First-principles data

Compound  Symmetry  Case  Functional  Remark  Result
clean (110)-oriented RuAl surface  -  surface Ru atom (bonded to H, 6 Al and 4 Ru, and to C of the adsorbate; 0.1 Å above the adsorbate-free surface's top heavy atom; one of 2 alike) beside reacted Ru(EtCp)2 (split into C14H17Ru (on Al and Ru) and H (on Ru)), areal coverage of 1.00 per square nanometer  RPBE ΔSCF on r2SCAN+rVV10 geometries  its lab check passed, but had no case like this; its calibration, in a metal, may not carry over; other products may be lower  ruthenium 3d5/2 electron binding energy below the Fermi level after calibration against a single experimental peak 278.88 eV
α-cristobalite SiO2(101) surface with 2.4 OSi(CH3)3 and 2.4 OH groups per nm²  -  surface Si atom (bonded to O and 2 C, and to O of the adsorbate; 1.3 Å below the adsorbate-free surface's top heavy atom) beside reacted N2O (turned into CH3N2O (with CH3 from the slab, on Si)), areal coverage of 0.61 per square nanometer  r2SCAN ΔSCF on r2SCAN+rVV10 geometries  its lab check passed, but had no case like this; one of several forms of this termination; other products may be lower  silicon 2p3/2 ionisation energy referred to the adsorbate-free surface's vacuum level after calibration against a single measured line 106.46 eV; silicon 2p3/2 core-electron binding energy shift (ΔCEBE) from the same level in the substrate -1.39 eV; initial-state component of the Si 2p3/2 binding energy shift with respect to the substrate line -1.13 eV; final-state contribution to the Si 2p3/2 core-level shift relative to the substrate peak -0.26 eV
fluorinated (10-10) facet of wurtzite-phase ZnO carrying 11.9 F per square nanometre  -  reaction ZnI* + F* → Zn vacancy + ZnFI(g) at a top Zn atom (originally bonded to 4 F and 1 O), 1.34 nm² surface cell  r2SCAN+rVV10  not checked against measurements; the surface is metastable, as it has a lower form  energy required for desorption of the etch product 2.71 eV
AsGaIn≡As• centre near the interface of Al2O3 on As-terminated In0.5Ga0.5As(001)  -  1.4 Å into the In0.5Ga0.5As from interface 2, the lower As-terminated (001) face of In0.5Ga0.5As against Al2O3, total charge -1, reaction: As-H + H in a bond of the channel → bare As + H2  r²SCAN  one path at one site in one model; the bonds that change differ from those named; only H's modes are counted; not checked against measurements  ZPE correction to Ea,fwd with ordinary hydrogen (protium) -0.118 eV; zero-point energy of the transition state minus that of the reactant state, with deuterium -0.083 eV; change in reverse barrier height due to zero-point energy, H case -0.107 eV; ZPE correction to the reverse activation energy (D) -0.075 eV; reaction ZPE change, products minus reactants, with ¹H -0.011 eV; zero-point energy correction to the reaction energy, with deuterium -0.008 eV
amorphous In-Ga-Zn-O (In:Ga:Zn = 1:1:2)  -  Zn atom (neighbours O at 1.97, 2.01, 2.01 and 2.05 Å; H at 1.76 Å; nearest metal Zn at 2.97 Å; 1.76 Å from the defect) at interstitial H (charge 0; as H on metal; nearest metals Zn at 1.8 Å, Zn at 2.4 Å, Zn at 2.4 Å, Zn at 2.7 Å and Zn at 3.1 Å)  HSE06 on r2SCAN geometries  a learned potential made the glass; this form is never the stable one in HSE06  Ns↑ − Ns↓ in the atom's PAW sphere -0.012 electrons; α minus β p-electron population in the atom's PAW sphere 0.003 electrons; net spin of d character in the atom's projector augmented-wave sphere 0.064 electrons
fcc Rh(111) junction with an N areal density of 7.1 × 10¹⁸ m⁻² between the two Rh leads  -  listed from the bottom up, close-packed rows parallel, the two leads twinned  r2SCAN + Landauer transport  this method missed its lab check on sharp joins of pure metals; an idealized interface; it has moments that may be an artifact  AR 0.581 fΩ m²; mean reflection coefficient for electrons 55.8 %; ballistic Landauer conductance per unit area 0.9601 ×10¹⁵ S/m²
monoclinic As2Se3  P21/c  Ge replacing As, 4e Wyckoff site, 3 Se neighbours, mean distance 2.42 Å  HSE  -  minimum Ge–Se interatomic distance in charge state +1 2.35 Å; Ge displacement from the ideal lattice site, charge state +1 0.53 Å; minimum Ge–Se interatomic distance in charge state -1 2.50 Å; Ge displacement from the ideal lattice site, charge state -1 0.15 Å
NbSi2  P6222  W replacing Nb  r2SCAN + defect scattering theory  not checked against measurements  Δρ0,avg/c in the dilute limit 9.88 μΩ cm per at.%; a-axis residual resistivity per atomic percent in the dilute limit 11.6 μΩ cm per at.%; dilute-limit defect resistivity per at.% for current along c 6.35 μΩ cm per at.%
Cu2O(100) with a bridging OH density of 5.6 nm⁻², as a model of the native oxide on Cu  -  reaction Ru(EtCp)2 → C14H17Ru* + H* (by C-H scission, and then H2O leaves to the gas; Ru(EtCp)2 = bis(ethylcyclopentadienyl)ruthenium) at a full inhibitor layer of acetylacetone (enol) (bound by Hacac + OH* → C5H7O2* + H2O; 2.8 per nm²), 1.43 nm² supercell, gas pressure 10 Pa  transition-state theory on HSE06-D3(BJ)//r2SCAN+rVV10  not checked against measurements; the product can fall back, so it assumes a further step that takes 1 s; with estimated vibrations  log10 of the site-normalized net reaction rate in s⁻¹ at 150 °C, with competing channels neglected -34.9; log10 of the site-normalized net reaction rate in s⁻¹ at 250 °C, with competing channels neglected -29.3; log10 of the site-normalized net reaction rate in s⁻¹ at 350 °C, with competing channels neglected -24.2
HfO2 in the tetragonal P42/nmc structure with Ba replacing 3.12% of the cations, charge-balanced by vacancies on 1.56% of the O sites  -  film constrained in plane to the (001) net of the polar phase, biaxially strained by 0%, own lowest-energy orientation, alloy modeled by one Hf31BaO63 SQS  HSE06 on r2SCAN+rVV10 geometries  the same calculation in r2SCAN+rVV10 missed its lab check; the tetragonal cell is distorted, and is tetragonal only on average  total energy difference with respect to the Pca2_1 ferroelectric film 68.8 meV per formula unit
CCCO adsorbed on the Cu(111) surface  -  -  optB88-vdW//rev-vdW-DF2  the same calculation in rev-vdW-DF2 missed its lab check  formation energy E_f with respect to gaseous CH4, H2O and H2 6.26 eV
gaseous Ti(C6H6)2  -  10 Pa in a N2 background of 100 Pa  unimolecular rate theory on r2SCAN-D4//PBE0-D3(BJ)  the same calculation in ωB97M-V missed its lab check on main-group rates; the fastest channel needs a change of spin, so may be far slower; a ground state's spin is unsure  common logarithm of the upper bound to the total one-step unimolecular thermal decomposition rate in s⁻¹ at 100 °C -23.5; common logarithm of the upper bound to the total one-step unimolecular thermal decomposition rate in s⁻¹ at 200 °C -14.2; common logarithm of the upper bound to the total one-step unimolecular thermal decomposition rate in s⁻¹ at 300 °C -8.2; common logarithm of the upper bound to the total one-step unimolecular thermal decomposition rate in s⁻¹ at 400 °C -4.0; temperature where the upper bound to the summed rate of one-step unimolecular decomposition pathways equals 0.01 s⁻¹ 460 °C
bare Ru(0001)  -  reaction Ru(chd)(CO)3 → C9H7O3Ru* + H* (by C-H scission; Ru(chd)(CO)3 = tricarbonyl(1,3-cyclohexadiene)ruthenium) at a full inhibitor layer of butylphosphonic acid (bound by BuPO3H2 → PC4H10O3* + ½ H2; 5.7 per nm²), 1.57 nm² cell  optB88-vdW//r2SCAN+rVV10  not checked against measurements; a surface atom is drawn up, over an unknown barrier; from a constrained structure, not a true saddle; the reference layer relaxed to a lower form  transition-state level, with the zero of energy at the separated reactants 5.85 eV; surface reaction barrier starting from the adsorbed state 6.49 eV; change in transition-state energy due to the inhibitor (inhibited − uninhibited, most favorable site on each) 7.99 eV
ZrO2 in the tetragonal P42/nmc structure with Sr replacing 3.12% of the cations, charge-balanced by vacancies on 1.56% of the O sites  -  cell and ions relaxed to zero stress, single Zr31SrO63 SQS cell  DFT-LDA  the same calculation in r2SCAN+rVV10 missed its lab check; functionals disagree widely  one third of the trace of the static dielectric tensor at fixed strain 41.0; lowest principal static dielectric constant at constant strain 22.6; second-largest principal static permittivity at constant strain 50.2; greatest principal value of the static relative permittivity tensor at zero strain change 50.3
*MoF6 → *MoF5 + *F on Mo(110) predosed with hydrogen to 10.7 atoms nm⁻²  -  surface cell area 1.12 nm²  optB88-vdW//rev-vdW-DF2  the same calculation in rev-vdW-DF2 missed its lab check on clean surfaces' barriers; the barrier may be too low, as DFT didn't follow the whole path; no saddle was found on the path; it binds differently on the clean surface; the clean surface's value is doubtful  gas-referenced peak energy of the proposed pathway relative to that on the bare surface -0.12 eV
Pd2LuSi2  I4/mmm  -  r2SCAN + SOC  not checked against measurements  Fermi surface area (both spin channels included) 27.5 Å⁻²; ⟨vF⟩ 7.02 ×10⁵ m/s; N(EF) 0.416 states/(eV atom)